Calculated properties

monoclinic HfO2, W–La complex (W_Hf–La_Hf), charge -1, spin 1, about C1 symmetry, nucleus: Hf with 7 O at 2.04 to 2.24 Å, 3.38 Å from the atom with the most spin
functional: HSE06
remark: hardly checked against measurements for such a metal; the isotropic part lacks core polarization
A_iso(¹⁷⁷Hf): 8.70 MHz
axial part (A∥ − A_iso)/2 of the ¹⁷⁷Hf hyperfine tensor: 0.27 MHz